Calculated properties

Calculations on a sheet of Ti2SSe3 with DFT (PBEsol) (remark: doubtful) yield a m_e* of 0.63 m0.

Calculations on Sc4InAlN6 in C2/m (-2% uniaxial strain along [001]) with DFT (PBE) yield a lattice constant a of 16.30 Å, a b-axis length of 3.202 Å, a c-axis lattice parameter of 5.410 Å, a density of 5.041 g/cc, an average nearest-neighbour interatomic distance of 2.171 Å and a shortest Sc–neighbor distance in the first coordination shell of 2.158 Å.

Calculations on BaCaTi2O6 in P4mm (+1% uniaxial strain along [110]) with rigid-ion Morse (force field) yield an atomic volume of 12 Å³ per atom.

Calculations on tetragonal TiIrCo2 in No. 123 (-1% biaxial strain in the (110) plane) with MACE-MPA-0 (machine-learned potential) yield an E_strained − E_unstrained of 3.005 meV atom⁻¹ and an average of the two in-plane principal stresses (tension taken as positive) of -3.827 GPa.

Calculations on Fe5ZnO8 in F-43m with DFT (PBEsol) yield an atomic volume of 10 Å³ per atom.

Calculations on monoclinic Sn3ZrSe6Te2 in No. 6 with PBE+D3(BJ) yield an atomic volume of 27 Å³ per atom.

With DFT (PBEsol), we obtain for hcp Pd in No. 194 (-2% biaxial strain in the (10-10) plane) a D(E) averaged from about 0.2 eV below to about 0.2 eV above E_F of 2.299 states/eV per atom, an E_strained − E_unstrained of 8.022 meV atom⁻¹ and an average of the two in-plane principal stresses (tension taken as positive) of -4.379 GPa.

With DFT (PBE), we obtain for monoclinic In3GaN4 in No. 8 (+1.2% biaxial strain in the (001) plane) a lattice constant a of 12.97 Å, a b-axis length of 3.526 Å, a c-axis lattice parameter of 6.023 Å, a density of 6.451 g/cc, an average nearest-neighbour interatomic distance of 2.083 Å and a shortest In–neighbor distance in the first coordination shell of 2.139 Å.

With DFT (LDA), we obtain for rhombohedral K2TaNbO6 in No. 160 (-2.25% biaxial strain in the (0001) plane, other dimensions held) (remark: doubtful: the cell may not be fully relaxed) an average nearest-neighbour interatomic distance of 2.093 Å and a longest K bond length in the first coordination shell of 2.785 Å.

Calculations on monoclinic TiVO4 in No. 7 (+3% biaxial strain in the (010) plane) with DFT (PBEsol) yield an atomic volume of 10 Å³ per atom.

Calculations on monoclinic Li2GeS3 in No. 9 with optB88-vdW yield a formation energy of -1.1 eV per atom.

With r²SCAN+D3(BJ), we obtain for B1-MoN in No. 225 a density of 9.093 g/cc, an average nearest-neighbour interatomic distance of 2.157 Å, a lattice constant a of 4.315 Å and a closest interatomic contact involving molybdenum of 2.157 Å. As measured, MoN (B1 (rock-salt), Fm-3m) has a = 4.21 Å (polycrystalline sputtered film, stoichiometric, X-ray diffraction). As measured, MoN (hexagonal) has a density of 9.2 g/cm³ (298 K).